DFT results

SrYIr4C4 (F222), at 6 GPa by DFT (PBEsol) -> maximum first-shell Ir–neighbour separation r_max 2.174 Å, change in cell volume -2.664 %